First-principles data

amorphous Ga-Zn-O with Ga:Zn = 2:1, Ga atom (bonded to 5 O; to 4 O without the defect; 2.43 Å from the defect) at interstitial H (charge -1; as a hydroxyl; nearest metals Ga at 2.4 Å, Ga at 2.4 Å, Ga at 2.7 Å, Zn at 2.8 Å and Ga at 3.1 Å) / LAK on r2SCAN geometries (remark: such values missed their lab check; a learned potential made the glass; metals trap two of the electrons; includes a lasting rearrangement of the glass) / NQCC C_Q for Ga-71 -11.6 MHz
amorphous In-Ga-O with In:Ga = 1:5, Ga atom (with a share of the trapped electrons; neighbours O at 1.81, 1.89 and 1.91 Å; nearest metal In at 2.48 Å; 2.23 Å from the defect) at an O vacancy holding one H (charge -1; as H on metal; the missing O was bonded to 1 In and 2 Ga; nearest metals In at 1.8 Å, Ga at 2.0 Å, Ga at 2.2 Å, Ga at 3.3 Å and Ga at 3.5 Å) / LAK on r2SCAN geometries (remark: such values missed their lab check; a learned potential made the glass; metals trap two of the electrons, and in HSE06 such forms are almost never as stable as charge +1) / NQCC C_Q for Ga-71 -25.5 MHz / EFG tensor asymmetry 0.17
a-Ga2O3, Ga atom (bonded to 6 O; 3.31 Å from the defect) at an O vacancy with one H 2.5 Å away (charge -1; as H on metal; the missing O was bonded to 3 Ga; the metals nearest to the vacant site are Ga at 1.1 Å, Ga at 1.6 Å, Ga at 2.5 Å, Ga at 3.1 Å and Ga at 3.4 Å) / r²SCAN (remark: such values missed their lab check; a learned potential made the glass; metals trap two of the electrons) / NQCC C_Q for Ga-71 8.5 MHz / EFG tensor asymmetry 0.56
amorphous Ga-Zn oxide (Ga:Zn = 1:1), Ga atom (bonded to 4 O; 2.37 Å from the defect) at interstitial H (charge +1; as a hydroxyl; nearest metals Ga at 2.4 Å, Zn at 2.6 Å, Ga at 3.2 Å, Zn at 3.4 Å and Zn at 3.6 Å) / HSE06 on r2SCAN geometries (remark: such values missed their lab check; a learned potential made the glass; includes a lasting rearrangement of the glass) / NQCC C_Q for Ga-71 17.2 MHz
amorphous Ga-Zn-O with Ga:Zn = 5:1, Ga atom (bonded to 5 O at 1.85 to 2.06 Å), defect-free, quenched sample 3 / HSE06 on r2SCAN geometries (remark: such values missed their lab check; a learned potential made the glass; the sign means little, as η is near 1) / NQCC C_Q for Ga-71 -13.8 MHz
amorphous InGaZnO4 with a low mass density of 4.75 g cm⁻³, Ga atom (bonded to 4 O; 3.61 Å from the defect) at an O vacancy holding two H (charge 0; as two H on metals; the missing O was bonded to 2 In, 1 Ga and 1 Zn; nearest metals In at 2.0 Å, Ga at 2.3 Å, Zn at 2.6 Å, In at 2.6 Å and Zn at 3.5 Å) / HSE06 on r2SCAN geometries (remark: such values missed their lab check; a learned potential made the glass; includes a lasting rearrangement of the glass) / NQCC C_Q for Ga-71 23.9 MHz
amorphous In-Ga-Zn-O (In:Ga:Zn = 2:3:1), Ga atom (bonded to 5 O at 1.88 to 2.04 Å), defect-free, quenched sample 5 / r²SCAN (remark: such values missed their lab check; a learned potential made the glass) / NQCC C_Q for Ga-71 23.9 MHz / EFG tensor asymmetry 0.48
amorphous In-Ga oxide (In:Ga = 1:2), Ga atom (with a share of the trapped electrons; neighbours O at 1.87, 1.97 and 1.99 Å; nearest metal Ga at 2.67 Å; 1.71 Å from the defect) at an O vacancy (charge 0; the missing O was bonded to 3 Ga; nearest metals Ga at 1.6 Å, Ga at 1.7 Å, Ga at 2.3 Å, Ga at 2.9 Å and Ga at 3.1 Å) / LAK on r2SCAN geometries (remark: such values missed their lab check; a learned potential made the glass) / NQCC C_Q for Ga-71 -28.1 MHz / EFG tensor asymmetry 0.47
amorphous In-Ga-Zn oxide (In:Ga:Zn = 1:4:1), Ga atom (bonded to 4 O; 3.80 Å from the defect) at an O vacancy (charge +2; the missing O was bonded to 1 In, 1 Ga and 1 Zn; nearest metals Zn at 2.2 Å, In at 2.4 Å, Ga at 2.7 Å, Ga at 3.2 Å and Ga at 3.8 Å) / LAK on r2SCAN geometries (remark: such values missed their lab check; a learned potential made the glass) / NQCC C_Q for Ga-71 11.9 MHz
amorphous In-Ga-Zn-O (In:Ga:Zn = 2:1:3), Ga atom (neighbours O at 1.81, 1.83, 1.88 and 1.98 Å; nearest metal In at 2.99 Å; 2.44 Å from the defect) at interstitial H (charge +1; as a hydroxyl; nearest metals Ga at 2.4 Å, Zn at 2.6 Å, Zn at 2.7 Å, In at 2.7 Å and Ga at 3.0 Å) / HSE06 on r2SCAN geometries (remark: such values missed their lab check; a learned potential made the glass) / NQCC C_Q for Ga-71 27.3 MHz / EFG tensor asymmetry 0.51